Simulation summary

NZnZr₂ [No. 166] | PBEsol | orientation-averaged ρλ product: 14.40 10⁻¹⁶ Ω m² | ab-plane ρ × λ: 13.09 10⁻¹⁶ Ω m² | ρ_0λ along c: 17.99 10⁻¹⁶ Ω m² | Poisson's ratio (Voigt–Reuss–Hill average): 0.309 | polycrystalline longitudinal sound velocity: 5.573 km/s | aggregate shear-wave velocity V_S: 2.931 km/s
GaMoTa [No. 107] | PBEsol | orientation-averaged ρλ product: 22.26 10⁻¹⁶ Ω m² | ab-plane ρ × λ: 26.44 10⁻¹⁶ Ω m² | ρ_0λ along c: 16.91 10⁻¹⁶ Ω m² | Poisson's ratio (Voigt–Reuss–Hill average): 0.285 | polycrystalline longitudinal sound velocity: 5.315 km/s | aggregate shear-wave velocity V_S: 2.914 km/s
VW₃ [No. 123] | PBEsol | orientation-averaged ρλ product: 9.579 10⁻¹⁶ Ω m² | ab-plane ρ × λ: 9.724 10⁻¹⁶ Ω m² | ρ_0λ along c: 9.302 10⁻¹⁶ Ω m² | Poisson's ratio (Voigt–Reuss–Hill average): 0.301 | polycrystalline longitudinal sound velocity: 5.345 km/s | aggregate shear-wave velocity V_S: 2.851 km/s
LiPt₂Ru [No. 123] | PBEsol | orientation-averaged ρλ product: 6.805 10⁻¹⁶ Ω m² | ab-plane ρ × λ: 5.270 10⁻¹⁶ Ω m² | ρ_0λ along c: 16.31 10⁻¹⁶ Ω m² | Poisson's ratio (Voigt–Reuss–Hill average): 0.224 | polycrystalline longitudinal sound velocity: 4.228 km/s | aggregate shear-wave velocity V_S: 2.522 km/s
Ga₂GeMg [No. 123] | r²SCAN (remark: doubtful: it relaxed to a cell whose proportions differ from the given one's by over 8%) | orientation-averaged ρλ product: 6.856 10⁻¹⁶ Ω m² | ab-plane ρ × λ: 7.835 10⁻¹⁶ Ω m² | ρ_0λ along c: 5.486 10⁻¹⁶ Ω m² | Poisson's ratio (Voigt–Reuss–Hill average): 0.404 | polycrystalline longitudinal sound velocity: 3.768 km/s | aggregate shear-wave velocity V_S: 1.511 km/s
AlMgNi₂ [No. 123] | PBEsol | orientation-averaged ρλ product: 7.765 10⁻¹⁶ Ω m² | ab-plane ρ × λ: 7.519 10⁻¹⁶ Ω m² | ρ_0λ along c: 8.311 10⁻¹⁶ Ω m² | Poisson's ratio (Voigt–Reuss–Hill average): 0.310 | polycrystalline longitudinal sound velocity: 5.924 km/s | aggregate shear-wave velocity V_S: 3.110 km/s
La2CdCu [P4/mmm] | PBEsol | orientation-averaged ρλ product: 12.18 10⁻¹⁶ Ω m² | ab-plane ρ × λ: 11.42 10⁻¹⁶ Ω m² | ρ_0λ along c: 14.05 10⁻¹⁶ Ω m² | Poisson's ratio (Voigt–Reuss–Hill average): 0.356 | polycrystalline longitudinal sound velocity: 3.235 km/s | aggregate shear-wave velocity V_S: 1.530 km/s
Cu₂NbTi₃ [No. 123], at the lattice parameters of Ti₃NbPd₂ | PBEsol | orientation-averaged ρλ product: 8.303 10⁻¹⁶ Ω m² | ab-plane ρ × λ: 7.129 10⁻¹⁶ Ω m² | ρ_0λ along c: 12.38 10⁻¹⁶ Ω m²
MgScS2 [R-3m] | PBEsol | orientation-averaged ρλ product: 15.54 10⁻¹⁶ Ω m² | ab-plane ρ × λ: 12.48 10⁻¹⁶ Ω m² | ρ_0λ along c: 30.50 10⁻¹⁶ Ω m² | Poisson's ratio (Voigt–Reuss–Hill average): 0.239 | polycrystalline longitudinal sound velocity: 7.218 km/s | aggregate shear-wave velocity V_S: 4.225 km/s
Ag₂AuSc [No. 139] | PBEsol | orientation-averaged ρλ product: 15.35 10⁻¹⁶ Ω m² | ab-plane ρ × λ: 12.10 10⁻¹⁶ Ω m² | ρ_0λ along c: 33.11 10⁻¹⁶ Ω m² | Poisson's ratio (Voigt–Reuss–Hill average): 0.335 | polycrystalline longitudinal sound velocity: 4.099 km/s | aggregate shear-wave velocity V_S: 2.040 km/s
CuMgPd₂ [No. 123] | PBEsol | orientation-averaged ρλ product: 16.15 10⁻¹⁶ Ω m² | ab-plane ρ × λ: 14.66 10⁻¹⁶ Ω m² | ρ_0λ along c: 20.27 10⁻¹⁶ Ω m² | Poisson's ratio (Voigt–Reuss–Hill average): 0.322
GaZn₂Zr [No. 139] | PBEsol | orientation-averaged ρλ product: 9.563 10⁻¹⁶ Ω m² | ab-plane ρ × λ: 10.56 10⁻¹⁶ Ω m² | ρ_0λ along c: 8.038 10⁻¹⁶ Ω m² | Poisson's ratio (Voigt–Reuss–Hill average): 0.327 | polycrystalline longitudinal sound velocity: 4.612 km/s | aggregate shear-wave velocity V_S: 2.336 km/s
Ca2Rh [I4/mmm] | PBEsol | orientation-averaged ρλ product: 14.50 10⁻¹⁶ Ω m² | ab-plane ρ × λ: 15.32 10⁻¹⁶ Ω m² | ρ_0λ along c: 13.08 10⁻¹⁶ Ω m² | Poisson's ratio (Voigt–Reuss–Hill average): 0.282 | polycrystalline longitudinal sound velocity: 3.747 km/s | aggregate shear-wave velocity V_S: 2.063 km/s
ZrAuZn [I4mm] | PBEsol | orientation-averaged ρλ product: 8.825 10⁻¹⁶ Ω m² | ab-plane ρ × λ: 7.769 10⁻¹⁶ Ω m² | ρ_0λ along c: 12.12 10⁻¹⁶ Ω m² | Poisson's ratio (Voigt–Reuss–Hill average): 0.380
GaNiTi₂ [No. 123], at the lattice parameters of Sc₂NiGa | PBEsol | orientation-averaged ρλ product: 11.95 10⁻¹⁶ Ω m² | ab-plane ρ × λ: 10.76 10⁻¹⁶ Ω m² | ρ_0λ along c: 15.36 10⁻¹⁶ Ω m²
AuCuMg₂ [No. 123] | PBEsol | orientation-averaged ρλ product: 8.992 10⁻¹⁶ Ω m² | ab-plane ρ × λ: 9.005 10⁻¹⁶ Ω m² | ρ_0λ along c: 8.966 10⁻¹⁶ Ω m² | Poisson's ratio (Voigt–Reuss–Hill average): 0.324 | polycrystalline longitudinal sound velocity: 4.073 km/s | aggregate shear-wave velocity V_S: 2.081 km/s
InIr₂W [No. 123] | PBEsol | orientation-averaged ρλ product: 9.051 10⁻¹⁶ Ω m² | ab-plane ρ × λ: 9.063 10⁻¹⁶ Ω m² | ρ_0λ along c: 9.028 10⁻¹⁶ Ω m² | Poisson's ratio (Voigt–Reuss–Hill average): 0.301 | polycrystalline longitudinal sound velocity: 4.752 km/s | aggregate shear-wave velocity V_S: 2.536 km/s
ordered LuW₀.₅Mo₀.₅ [No. 99] | PBEsol | orientation-averaged ρλ product: 11.52 10⁻¹⁶ Ω m² | ab-plane ρ × λ: 10.50 10⁻¹⁶ Ω m² | ρ_0λ along c: 14.31 10⁻¹⁶ Ω m² | Poisson's ratio (Voigt–Reuss–Hill average): 0.257 | polycrystalline longitudinal sound velocity: 3.633 km/s | aggregate shear-wave velocity V_S: 2.079 km/s
CuHf₂Sn [No. 123] | PBEsol | orientation-averaged ρλ product: 10.70 10⁻¹⁶ Ω m² | ab-plane ρ × λ: 9.752 10⁻¹⁶ Ω m² | ρ_0λ along c: 13.28 10⁻¹⁶ Ω m² | Poisson's ratio (Voigt–Reuss–Hill average): 0.330 | polycrystalline longitudinal sound velocity: 3.952 km/s | aggregate shear-wave velocity V_S: 1.991 km/s
Al₂CoCu [No. 123] | PBEsol | orientation-averaged ρλ product: 8.910 10⁻¹⁶ Ω m² | ab-plane ρ × λ: 7.721 10⁻¹⁶ Ω m² | ρ_0λ along c: 12.88 10⁻¹⁶ Ω m² | Poisson's ratio (Voigt–Reuss–Hill average): 0.309 | polycrystalline longitudinal sound velocity: 6.502 km/s | aggregate shear-wave velocity V_S: 3.417 km/s
MgCuZn2 [I4/mmm] | PBEsol | orientation-averaged ρλ product: 10.11 10⁻¹⁶ Ω m² | ab-plane ρ × λ: 9.476 10⁻¹⁶ Ω m² | ρ_0λ along c: 11.67 10⁻¹⁶ Ω m² | Poisson's ratio (Voigt–Reuss–Hill average): 0.365 | polycrystalline longitudinal sound velocity: 4.338 km/s | aggregate shear-wave velocity V_S: 1.998 km/s
Ni₂RuW [No. 123] | PBEsol | orientation-averaged ρλ product: 11.11 10⁻¹⁶ Ω m² | ab-plane ρ × λ: 10.43 10⁻¹⁶ Ω m² | ρ_0λ along c: 12.77 10⁻¹⁶ Ω m² | total energy with respect to the I4̄m2 structure: 4.51 meV/atom | Poisson's ratio (Voigt–Reuss–Hill average): 0.296 | polycrystalline longitudinal sound velocity: 5.946 km/s
Ti2ZnGe [I4/mmm] | PBEsol | orientation-averaged ρλ product: 10.85 10⁻¹⁶ Ω m² | ab-plane ρ × λ: 9.606 10⁻¹⁶ Ω m² | ρ_0λ along c: 14.62 10⁻¹⁶ Ω m² | Poisson's ratio (Voigt–Reuss–Hill average): 0.274 | polycrystalline longitudinal sound velocity: 5.893 km/s | aggregate shear-wave velocity V_S: 3.290 km/s
PtNiCu2 [I4/mmm] | PBEsol | orientation-averaged ρλ product: 6.793 10⁻¹⁶ Ω m² | ab-plane ρ × λ: 5.993 10⁻¹⁶ Ω m² | ρ_0λ along c: 9.266 10⁻¹⁶ Ω m² | total energy with respect to the P4/mmm structure: 5.02 meV/atom | Poisson's ratio (Voigt–Reuss–Hill average): 0.368 | polycrystalline longitudinal sound velocity: 4.750 km/s
AuCa₂Cu [No. 123] | PBEsol | orientation-averaged ρλ product: 9.091 10⁻¹⁶ Ω m² | ab-plane ρ × λ: 9.110 10⁻¹⁶ Ω m² | ρ_0λ along c: 9.051 10⁻¹⁶ Ω m² | Poisson's ratio (Voigt–Reuss–Hill average): 0.305 | polycrystalline longitudinal sound velocity: 3.557 km/s | aggregate shear-wave velocity V_S: 1.884 km/s
Ga₂TaZn [No. 123] | PBEsol | orientation-averaged ρλ product: 8.440 10⁻¹⁶ Ω m² | ab-plane ρ × λ: 8.562 10⁻¹⁶ Ω m² | ρ_0λ along c: 8.206 10⁻¹⁶ Ω m² | Poisson's ratio (Voigt–Reuss–Hill average): 0.336 | polycrystalline longitudinal sound velocity: 4.425 km/s | aggregate shear-wave velocity V_S: 2.200 km/s
CuRu₂W [No. 123] | PBEsol | orientation-averaged ρλ product: 5.505 10⁻¹⁶ Ω m² | ab-plane ρ × λ: 4.800 10⁻¹⁶ Ω m² | ρ_0λ along c: 7.798 10⁻¹⁶ Ω m² | Poisson's ratio (Voigt–Reuss–Hill average): 0.334 | polycrystalline longitudinal sound velocity: 5.384 km/s | aggregate shear-wave velocity V_S: 2.687 km/s
SnTaTi₂ [No. 123] | PBEsol | orientation-averaged ρλ product: 13.27 10⁻¹⁶ Ω m² | ab-plane ρ × λ: 13.41 10⁻¹⁶ Ω m² | ρ_0λ along c: 12.99 10⁻¹⁶ Ω m² | Poisson's ratio (Voigt–Reuss–Hill average): 0.298 | polycrystalline longitudinal sound velocity: 4.922 km/s | aggregate shear-wave velocity V_S: 2.640 km/s
PdS₂Ti [No. 187] | PBEsol | orientation-averaged ρλ product: 13.77 10⁻¹⁶ Ω m² | ab-plane ρ × λ: 16.59 10⁻¹⁶ Ω m² | ρ_0λ along c: 10.28 10⁻¹⁶ Ω m² | Poisson's ratio (Voigt–Reuss–Hill average): 0.343 | polycrystalline longitudinal sound velocity: 5.336 km/s | aggregate shear-wave velocity V_S: 2.606 km/s
Ba₂PtSi [No. 160] | r²SCAN (remark: doubtful: two programs disagree under PBEsol) | orientation-averaged ρλ product: 34.76 10⁻¹⁶ Ω m² | ab-plane ρ × λ: 27.25 10⁻¹⁶ Ω m²
SiTiZr [No. 139] | PBEsol | orientation-averaged ρλ product: 11.15 10⁻¹⁶ Ω m² | ab-plane ρ × λ: 11.21 10⁻¹⁶ Ω m² | ρ_0λ along c: 11.03 10⁻¹⁶ Ω m² | total energy with respect to the P6̄2m structure: 25.40 meV/atom | Poisson's ratio (Voigt–Reuss–Hill average): 0.288
AuLaNiZn [No. 160] | PBEsol | orientation-averaged ρλ product: 13.52 10⁻¹⁶ Ω m² | ab-plane ρ × λ: 11.63 10⁻¹⁶ Ω m² | ρ_0λ along c: 20.02 10⁻¹⁶ Ω m² | Poisson's ratio (Voigt–Reuss–Hill average): 0.348 | polycrystalline longitudinal sound velocity: 3.675 km/s | aggregate shear-wave velocity V_S: 1.773 km/s